DFT results

rev-vdW-DF2 gives CCCHO* dissociation to CCCO* + H* at the (10-15) surface of ruthenium (remark: not checked against measurements) a reaction energy with each species adsorbed separately of -0.12 eV.
rev-vdW-DF2 predicts that the ligand detachment step on Mo(110) (Mo(CH3C(CH2)(CH3)N)((CH3)3CN)* → CH3C(CH2)(CH3)N* + Mo((CH3)3CN)*) (remark: this method puts whole depositions too far uphill; a ligand is bound by another atom than usual; a bond is so stretched that an adsorbate may be little more than its pieces) has a reaction energy with each species adsorbed separately of 0.12 eV.